Calculated properties

1. Hg2Zn4S3Se3 (P1), Al(Zn) (site 2 of 4), 1 of 8 replaced: r2SCAN+D3(BJ) (remark: doubtful: it includes the strain energy of another functional's geometry) ΔE_sub 0.61 eV
2. Ca2Pt3PdAl4 (P-4m2), Ir(Pt) (4-fold site), 1 of 12 replaced: DFT (PBEsol) ΔE_sub 0.58 eV
3. HfTiNi2Ge4 (P4mm), Ta(Hf), 1 of 4 replaced: DFT (PBEsol) ΔE_sub 0.97 eV
4. NaScPb2O6 (R3), In(Pb) (site 1 of 2), 1 of 6 replaced: HSE06 hybrid DFT (remark: doubtful: it includes the strain energy of another functional's geometry) ΔE_sub 0.08 eV
5. Zr6C2N (P-31m), Ti substituting for Zr, 1 in 18: r2SCAN meta-GGA (remark: doubtful: the cells may differ in a second way, such as a distortion that only some of them made, so their differences needn't come from the stated change) ΔE_sub 0.15 eV
6. Au3Cu (Pm-3m), Hf(Cu), 1 of 8 replaced: vdW-DF3-opt1 (remark: doubtful: it includes the strain energy of another functional's geometry) ΔE_sub -1.42 eV
7. Y3Al4Ge2 (P31m), Sb(Ge), 1 of 6 replaced: DFT (PBEsol) ΔE_sub 0.33 eV
8. CdHgTe2 (P3m1), Zn(Hg) (site 2 of 2), 1 of 8 replaced: r2SCAN+D3(BJ) ΔE_sub -0.64 eV
9. Sc6CoAg2 (Amm2), Zr(Sc) (site 2 of 4), 1 of 18 replaced: r2SCAN+rVV10 ΔE_sub -0.07 eV
10. Ta2VO6 (P42/mnm), Li(Ta), 1 of 8 replaced: DFT (PBEsol) (remark: not the ground state) ΔE_sub 0.33 eV
11. stannite-type Cu2HgSnTe4, Br(Te), 1 of 16 replaced: r2SCAN meta-GGA ΔE_sub 0.00 eV
12. Nb2AgF12, Br(F) (site 3 of 6) in a sheet, 1 of 24 replaced: MS1 (remark: doubtful: it includes the strain energy of another functional's geometry) ΔE_sub 1.28 eV